First-principles data

Q: What does HSE06 on r2SCAN+rVV10 geometries give for the Sn_Nb defect at the (11-20) 180° domain wall in R3c LiNbO3 (Y-type wall, q = -1, defect at (0, 0, 0) in the rhombohedral cell of the paraelectric parent, 82 Å² of wall per defect) (remark: not checked against measurements; uncorrected for its images' field, which can attract the wall)?
A: The Ea for the wall step through the defect, easier direction is 0.112 eV, the energy barrier for the domain wall to step through the defect in the harder direction is 0.114 eV, the overall DW propagation barrier across the defect site (easier direction) is 0.363 eV and the highest overall energy barrier for domain-wall motion past the defect in the harder direction is 0.364 eV.

Q: What does HSE06 give for Al on Si's site in a stack of amorphous SiO2 between TaN(001) electrodes with 4.0 more O per nm² (2.4 Å from the electrode's outer plane at interface 1, at a site bonded to 4 O, 8.0×10¹³ per cm²) (remark: one site in one model; the defect moves or rebonds away from this site; includes another atom's leaving its site)?
A: The number of electrons transferred from the defect to the electrode (Bader) is -0.26 and the Q_Bader(Al) is 2.60 e.

Q: What does ωB97M-V//ωB97X-D3(BJ) give for gaseous Sn(SiH3)3 (name: tris(silyl)tin)?
A: The energy of the relaxed cation relative to the cation at the neutral geometry is -0.65 eV and the negative-ion energy change on relaxing from the neutral's geometry is -0.79 eV.

Task: estimate the harmonic transition-state theory on rev-vdW-DF2 result for the surface dissociation step CH2CHCCH* + * → CH2CHCC* + H* on Al/Ir-terminated IrAl(110) (remark: this method missed its lab check on barriers).
Answer: log10 of the rate constant of the forward reaction in s⁻¹ at 200 °C -0.9, log10 of the rate constant of the forward reaction in s⁻¹ at 300 °C 1.9, log10 of the rate constant of the forward reaction in s⁻¹ at 400 °C 3.8, log10 of the reverse rate constant in s⁻¹ at 300 °C, per site at unit coverages 5.0 and log10 γ at 300 °C, γ = reaction probability per gas-surface collision 0.0

Task: estimate the r2SCAN + SOC + Boltzmann transport with a constant mean free path result for GaPdLu in Pnma (r2SCAN-relaxed structure, b < a < c) (remark: the same calculation in r2SCAN missed its lab check; may not be converged; so anisotropic that a polycrystal's value can lie far from the mean).
Answer: apparent carrier concentration from the magnitude of the mean Hall coefficient at 295 K 38.0 ×10²² cm⁻³ and carrier Hall mobility normalised to a mean free path of 1 nm at 295 K 0.117 cm2/V·s

Task: estimate the r2SCAN + a Boltzmann size-effect model result for tungsten aluminium boride MAB phase (single-crystalline, (110) top surface, I ∥ [001], specularity parameter p = 0 at all surfaces) (remark: not checked against measurements; its bulk resistivity comes from a calculation that missed its lab check).
Answer: 295 K resistivity of a 5 nm-thick film 49.0 micro-ohm cm, 295 K resistivity of a 10 nm-thick film 36.6 micro-ohm cm and 295 K resistivity of a 20 nm-thick film 29.2 micro-ohm cm

Task: estimate the r2SCAN ΔSCF on r2SCAN+rVV10 geometries result for a surface Ru atom (bonded to H and 9 Ru, and to Si of the adsorbate; 1.2 Å below the adsorbate-free surface's top heavy atom; one of 2 alike) beside reacted SiH3 (split into SiH2 (on O and Ru) and H (on Ru)) on Ru(0001) with one hcp-bound O atom per four top-layer Ru atoms (2×2 periodicity) (θ = 0.99 nm⁻²) (remark: its lab check passed, but had no case like this; other products may be lower).
Answer: Ru 3d5/2 BE (vs. EF, one-point calibration to experiment) 279.72 eV, Ru 3d5/2 chemical shift referenced to the substrate's own Ru 3d5/2 line -0.28 eV, Ru 3d5/2 BE shift from the substrate line (initial-state part only) -0.36 eV and final-state relaxation term in BE(Ru 3d5/2) − BE(substrate Ru 3d5/2) 0.08 eV

Task: estimate the rev-vdW-DF2//r2SCAN+rVV10 result for the reaction C2H5O* + H* → EtOH at a full inhibitor layer of ethanol (bound by EtOH + OH* → C2H5O* + H2O; 3.4 per nm²) on a-SiO2 (4.1 OH/nm²) (1.45 nm² of surface per supercell) (remark: r2SCAN+rVV10 missed its lab check on layers' densities and losses; one patch of a glass that a learned potential made; the slab has a lower form).
Answer: reaction energy including product desorption 2.04 eV

Task: estimate the transition-state theory on rev-vdW-DF2//r2SCAN+rVV10 result for the reaction N2H4(g) → NH2* + NH2* (dissociative adsorption; NH2 goes to the Ga atom and NH2 to the N atom) at two top atoms that surface each other across a trough (bare Ga and bare N) on clean GaN (10-10) facet (slab model with a 1.32 nm² lateral cell) (remark: r2SCAN+rVV10 missed its lab check on barriers).
Answer: log10 of the gas-surface reaction rate in s⁻¹ per free site at a reactant gas pressure of 1 Torr and 700 °C 0.5, log10 of the gas-surface reaction rate in s⁻¹ per free site at a reactant gas pressure of 1 Torr and 900 °C 0.9, log10 of the gas-surface reaction rate in s⁻¹ per free site at a reactant gas pressure of 1 Torr and 1100 °C 1.2, base-10 logarithm of the rate constant (s⁻¹) at 700 °C, with the adsorbed state as the initial state 2.9, base-10 logarithm of the rate constant (s⁻¹) at 900 °C, with the adsorbed state as the initial state 4.9 and base-10 logarithm of the rate constant (s⁻¹) at 1100 °C, with the adsorbed state as the initial state 6.4

Q: What does rev-vdW-DF2 give for Rh(C2H5)Cl2 adsorbed on Rh(111)?
A: The d_min(Rh_ads-Rh_surf) is 2.52 Å, the minimum adsorbate–surface Cl–Rh distance is 2.37 Å, the maximum Rh-C bond length within the adsorbate is 2.38 Å, the d_C–C of the adsorbed species is 1.50 Å, the internal Rh-H bond length of the adsorbate is 1.94 Å and the internal C-H bond length of the adsorbate is 1.16 Å.

Q: What does ωB97X-D3(BJ) give for the gas-phase silylation SnCl4 + SiH4 → Sn(SiH3)Cl3 + HCl?
A: The newly formed Sn–Si bond distance in product 1 is 2.53 Å, the first-product Mayer bond order for the newly created Sn–Si bond is 0.89, the Hirshfeld stockholder charge on the first product's tin atom is 0.44 e, the H–Cl internuclear separation for the new bond in the second-listed product is 1.28 Å and the second-product Mayer bond order for the newly created H–Cl bond is 0.99.

Q: What does LAK on r2SCAN geometries give for cubic In2O3 (space group Ia-3) in which Ta replaces 3.12% of the In atoms (9.5×10²⁰ cm⁻³) (periodically repeated neutral dopants, site with 6 O neighbors and point symmetry 2, r2SCAN lattice constants of the pristine host, no SOC) (remark: the same calculation in HSE06 missed its lab check; another form is close in energy, and other methods may prefer it)?
A: The EF − E_VBM is 3.552 eV, the increase in the optical gap ΔEg,opt is 1.664 eV, the electron optical effective mass is 0.505 m_e and the Drude plasma frequency is 2.28 eV.

Q: What does r2SCAN with semicore states give for a Ga atom (bonded to 4 O at 1.81 to 1.87 Å) in amorphous InGaZnO4 of low density (5.53 g/cm³) (defect-free, quenched sample 4) (remark: such values missed their lab check; a learned potential made the glass)?
A: The nuclear quadrupole coupling constant C_Q of ⁷¹Ga is 20.3 MHz.

Q: What does one-shot HSE06 on r2SCAN+rVV10 orbitals and geometries give for a free-standing rutile (P42/mnm) GeO2(100) slab with 4 cation layers (clean surface) (remark: this method missed its lab check; the k-mesh can miss a band edge)?
A: The E_vac − E_VBM(bulk) averaged over both surfaces is 9.48 eV.

Task: estimate the r²SCAN result for the (211) TB in NiSi (MnP structure) (remark: not checked against measurements).
Answer: excess energy of the grain boundary per unit area 0.635 J/m² and excess volume per area, ΔV/A 0.07 Å

Task: estimate the scalar-relativistic r2SCAN result for a free pair of neutral bromine and iodine atoms (lowest state found, V(r)/(Z_1Z_2e²/4πε_0r)) (remark: not checked against measurements).
Answer: screening function at an interatomic distance of 2.2 Å -0.000120 and screening function at an interatomic distance of 2.4 Å -0.000195